{"compound": "Ni4AgSe8", "space_group": "F-43m, No. 216", "system": "+1.6% uniaxial strain along [111]", "method": "PET-OMAD-S (machine-learned potential)", "strain energy [meV/atom]": 0.934, "σ_uniaxial (tensile > 0) [GPa]": 0.960}
{"compound": "Mg4IrPtAl2", "space_group": "P-6m2, No. 187", "system": "+2% biaxial strain in the (0001) plane, other dimensions held", "method": "DFT (PBEsol)", "remark": "doubtful", "strain energy [meV/atom]": 11.71}
{"compound": "AlBN2", "space_group": "P3m1, No. 156", "system": "-0.75% biaxial strain in the (0001) plane", "method": "DFT-LDA", "strain energy [meV/atom]": 1.685, "half-trace of the in-plane stress tensor (compression negative) [GPa]": -4.578}
{"compound": "LaAuO2", "space_group": "Pnnm, No. 58", "system": "+1.5% biaxial strain in the (010) plane", "method": "r2SCAN meta-GGA", "strain energy [meV/atom]": 3.526, "half-trace of the in-plane stress tensor (compression negative) [GPa]": 2.369}